First-principles data

1. Al₄In₄NAs₇ (space group R3m): DFT-r2SCAN volume 24 Å³ per atom
2. Mg₂SiGeP₄ (space group I4̄): DFT-r2SCAN volume 21 Å³ per atom